DFT results

Within DFT (LDA), ScInN2 (C2/m) (+1.5% biaxial strain in the (001) plane) is found to have a volume of 11.8 Å³/atom.